DFT-HSE06 predicts that the Sr2BiGaO6 (001) surface (space group I4/m) (terminated by BiGaO4 over Sr2O2, from the bulk band edges) has an electron affinity χ of 5.14 eV. DFT-r2SCAN predicts that the Cu3VTe2Se2 (021) surface (space group Cmm2) (terminated by V over Se, from the bulk band edges) has an electron affinity χ of 3.63 eV. DFT-HSE06 gives the Zn3(HPO4)(SeO3)2·H2O (011) surface (space group P-1) (terminated by ZnHSe over O, from the bulk band edges) an electron affinity χ of 1.60 eV. DFT-HSE06 predicts that the chalcopyrite MgSnP2 (110) surface (terminated by MgSnP2 over MgSnP2, from the bulk band edges) has an electron affinity χ of 3.75 eV. DFT-HSE06 gives the ordered SrSe0.5S0.5 (100) surface (space group P4/mmm) (terminated by a half layer of SrS over SrSe, from the bulk band edges) an electron affinity χ of 1.74 eV. r2SCAN+rVV10 predicts that the (130) surface of BaLaAgTe2S (space group Cmcm) (ending in Ag over S, from the bulk band edges) has an electron affinity χ of 3.26 eV. DFT-HSE06 gives the δ1-lithium zinc orthophosphate (010) surface (terminated by O over LiZnPO2, from the bulk band edges) an electron affinity χ of 2.46 eV. r2SCAN+U predicts that the (11-20) surface of FeAuF6 (space group R-3) (ending in F over F and F, from the bulk band edges) has an electron affinity χ of 7.66 eV. DFT-r2SCAN gives the Ti3Sn2O10 (110) surface (space group Cmm2) (terminated by 5 O over Ti2Sn3, from the bulk band edges) an electron affinity χ of 5.75 eV. DFT-HSE06 predicts that the half-Heusler HfIrSb (331) surface (space group F-43m) (terminated by Sb over Ir, from the bulk band edges) has an electron affinity χ of 2.93 eV. DFT-HSE06 predicts that the ordered Cd0.5Zn0.5S (100) surface (space group P-4m2) (terminated by CdS over ZnS, from the bulk band edges) has an electron affinity χ of 3.96 eV. r2SCAN+rVV10 gives the tetrapotassium decachloro-μ-oxodiruthenate (103) surface (space group I4/mmm) (terminated by a half layer of KO over 2 Cl, from the bulk band edges) an electron affinity χ of 5.05 eV.